Calculated properties

Crystal; System; Method; Remark; Transition-state energy (relative to the separated reactants) [eV]; Activation barrier (from the adsorbed state) [eV]
methylated amorphous SiO2 with 2.8 Si-CH3/nm² and 1.4 OH/nm² (model of SiOCH); "reaction O-[C5H10F3Si]* + Ru(EtCp)2 → O-Ru(EtCp)* + [C5H10F3Si]EtCp (Ru(EtCp)2 = bis(ethylcyclopentadienyl)ruthenium) at a full inhibitor layer of (dimethylamino)dimethyl(3,3,3-trifluoropropyl)silane (bound by SiMe2(C2H4CF3)(NMe2) + H* → SiC5H10F3* + C2H7N; 0.7 per nm²), 1.45 nm² surface unit cell"; rev-vdW-DF2//r²SCAN+rVV10; "not checked against measurements; a higher saddle may lie on the way; from a constrained structure, not a true saddle; one patch of a glass that a learned potential made; the slab may have a lower form"; 2.72; 3.39
a-Si3N4 surface bearing 4.3 NH2 groups and 4.3 NH groups per nm²; "reaction [CH2O3S]H* + RuO4 → [CH2O3S]ORuO2(OH)* at a full inhibitor layer of methanesulfonic acid (bound by MeSO3H + NH2* → CH3SO3* + NH3; 3.4 per nm²), 1.16 nm² surface unit cell"; rev-vdW-DF2//r²SCAN+rVV10; "not checked against measurements; an unconfirmed saddle; its edge-sharing tetrahedra may be unusually reactive; one patch of a glass that a learned potential made; the slab has a lower form"; 1.16; 1.59
clean Ru(0001); "reaction [CH3O3S]* + Ru(EtCp)2 → EtCp* + [CH3O3S]Ru(EtCp)* (Ru(EtCp)2 = bis(ethylcyclopentadienyl)ruthenium) at a full inhibitor layer of methanesulfonic acid (bound by MeSO3H → CH3SO3* + ½ H2; 5.7 per nm²), less one molecule per cell,, 1.57 nm² surface unit cell"; rev-vdW-DF2//r²SCAN+rVV10; "not checked against measurements; from a constrained structure, not a true saddle"; 6.79; 7.51
amorphous Al2O3 with 7.2 OH per nm²; "reaction O-[C10H23Si]* + MoCl5 → O-MoCl4* + [C10H23Si]Cl at a full inhibitor layer of (dimethylamino)dimethyl(octyl)silane (bound by SiMe2(nOct)(NMe2) + H* → SiC10H23* + C2H7N; 2.7 per nm²), less one molecule per cell,, 1.11 nm² cell"; optB88-vdW//r²SCAN+rVV10; "not checked against measurements; an unconfirmed saddle; energies may be too low, as the slab itself rearranged; one patch of a glass that a learned potential made; the slab has a lower form"; 0.03; 1.03